Simulation summary

- amorphous In-Ga-Zn oxide (In:Ga:Zn = 3:2:1), In atom (with a share of the trapped electrons; neighbours O at 2.17, 2.24, 2.26, 2.27 and 2.31 Å; nearest metal In at 3.09 Å; 1.74 Å from the defect) at an O vacancy (charge 0; the missing O was bonded to 2 In and 1 Ga; nearest metals In at 1.7 Å, In at 1.9 Å, Ga at 2.6 Å, Ga at 3.1 Å and Ga at 3.4 Å): r²SCAN (remark: such values missed their lab check, which had only other elements; a learned potential made the glass) quadrupole coupling C_Q of ¹¹⁵In 182 MHz, field-gradient asymmetry η 0.37
- A-lanthana, Ir on the La site (Ir_La): DD-RSH-CAM (remark: this charge state isn't settled) distance from the Ir atom to its nearest neighbour, O (charge +6) 1.86 Å, displacement of the Ir atom from the lattice site (charge +6) 0.54 Å, distance from the Ir atom to its nearest neighbour, O (charge +5) 1.89 Å, displacement of the Ir atom from the lattice site (charge +5) 0.39 Å, distance from the Ir atom to its nearest neighbour, O (charge +3) 1.92 Å, displacement of the Ir atom from the lattice site (charge +3) 0.26 Å